DFT results

Compound; Space group; Method; Result; observed
monoclinic AlInGa2O6; Cm, no. 8; MACE-MPA-0 (machine-learned potential); bulk modulus 98 GPa; -
tetragonal SiSe2; P42/mnm, no. 136; PET-OMat-S+D3(BJ) (machine-learned potential); energy of formation -0.11 eV/atom; SiSe2 (phase not stated): formation enthalpy -177.6 kJ/mol (single crystal, 298.15 K, fluorine combustion calorimetry)